First-principles data

| compound | symmetry | theory | result |
|---|---|---|---|
| orthorhombic perovskite CaVO$_3$ | - | r²SCAN+U | hole effective mass along the c axis 4.7 m_0; hole effective mass along b 4.8 m_0; hole eff. mass (a direction) 5.0 m_0 |
| hexagonal ZrMo$_2$ | No. 194 | DFT-r2SCAN | average Bader charge of Zr 1.43 e; average Bader charge of Mo -0.71 e |
| orthorhombic sodium hydroxide (NaOH) | No. 57 | DFT-r2SCAN | incompressibility 44 GPa |
| orthorhombic Pb$_2$PtO$_6$ | No. 58 | DFT-r2SCAN | effective electron mass in the a direction 0.41 m_0; electron effective mass along c 0.69 m_0; effective electron mass in the b direction 0.85 m_0 |
| cubic Rb$_2$CdPuO$_6$ | No. 225 | DFT-r2SCAN | magnitude of the spin contribution to the plutonium magnetic moment in the presence of SOC 1.12 Bohr magnetons; net spin magnetisation including spin-orbit coupling 1.75 μB per formula unit |
| orthorhombic ordered Cs$_{0.5}$Rb$_{0.5}$S | No. 62 | r²SCAN+rVV10 | E$_f$ -1.13 eV per atom |
| orthorhombic Ca$_8$Pt$_3$Au$_2$ | No. 65 | DFT-r2SCAN | worst-axis ρ$_{0λ}$ 30.2 ×10⁻¹⁶ Ω m² |
| orthorhombic NiPd$_5$Cu$_2$ | No. 55 | DFT-r2SCAN | magnitude of the Cu quadrupole coupling constant 3.55 MHz; highest zero-field quadrupole resonance frequency of the Cu nuclei 1.87 MHz |